Computed values

With PET-OMat-S (machine-learned potential), we obtain for tetragonal Cr8Os (#139) a Voigt–Reuss–Hill shear modulus of 117.0 GPa, an aggregate Young's modulus Y (VRH) of 297.8 GPa, an elastic stiffness coefficient c11 of 397.9 GPa, an elastic stiffness coefficient c12 of 133.2 GPa, an elastic stiffness coefficient c13 of 122.0 GPa and an elastic stiffness coefficient c33 of 409.6 GPa.

With r2SCAN meta-GGA, we obtain for tetragonal HgInGa4S8 (#111) (same cell size and shape as HgInGa4Se8) a theoretical band-gap energy of 0.00 eV.

With MS-B86bl, we obtain for trigonal RbCuScF6 (#149) (same cell size and shape as RbCuAlF6) a spin polarization ratio near the Fermi energy of -100 % and a maximum spin magnetic moment on a single atom of 0.774 μ_B.

Calculations on tetragonal ordered Hg0.6Zn0.4S (#119) with Stillinger-Weber (force field) (remark: without LO-TO splitting) yield a highest Γ-point phonon frequency of 438 1/cm.

With r2SCAN meta-GGA, we obtain for tetragonal FeNi4 (#87) a lowest Γ-point phonon frequency excluding acoustic modes (imaginary reported as negative) of 184.1 1/cm.

Calculations on HfZr2TiO8 (I4/mmm) with evGW0@r2SCAN yield a theoretical band-gap energy of 3.49 eV.

With PET-OMat-S (machine-learned potential), we obtain for BeHg4Se5 (I-4) a volume of 27.4 Å³ per atom.

Calculations on cubic rubidium silicofluoride (#225) (same cell size and shape as Cs2SiF6) with r2SCAN meta-GGA yield an electron effective mass m* of 0.57 m_e.

With PBEsol+SOC, we obtain for Cs2KVI6 (Fm-3m) a magnetic moment of 0.20 Bohr magnetons per atom.

With DFT-LDA, we obtain for monoclinic Sn2S2SeTe (#11) a N(E) within ~0.4 eV of E_F of 0.198 states/eV per atom.

With DFT-LDA, we obtain for triclinic ZnGa2S2TeSe (#1) (+1.6% uniaxial strain parallel to [001]) a strong-absorption edge at α = 10 × 10⁴ cm⁻¹ of 2.246 eV, an optical reflectivity at a wavelength of 589 nm of 31.05 %, an index of refraction n for 589 nm light of 3.491, a k at 589 nm of 0.287, an index of refraction n for 193 nm light of 1.817 and a k at 193 nm of 2.198.

With r2SCAN+D3(BJ), we obtain for Magnéli phase V8O15 (uniaxial [010] strain of +2.25%, laterally clamped) a N(E) within ~0.4 eV of E_F of 0.398 states/eV per atom, a spin polarization ratio near the Fermi energy of 99.85 % and a maximum spin magnetic moment on a single atom of 1.226 μ_B.

Calculations on HfPtAu7 (Imm2) with SevenNet-0 (machine-learned potential) (remark: without LO-TO splitting) yield a highest Γ-point phonon frequency of 130 1/cm.

With EAM (force field), we obtain for CoAg (P4/nmm) an elastic stiffness coefficient c44 of 69.64 GPa, a ν_VRH of 0.347, a longitudinal sound velocity v_l (polycrystalline) of 4.495 km/s, an aggregate shear-wave velocity V_S of 2.173 km/s and a Debye characteristic temperature from elastic data of 300.1 K.

Calculations on Zn3TlFeO6 (R3m) with DFT (PBEsol) yield a magnetic moment of 0.27 Bohr magnetons per atom.

With r2SCAN meta-GGA, we obtain for PbTaNbV2O11 (R3m) (+1% biaxial strain in the (0001) plane) a theoretical band-gap energy of 2.84 eV.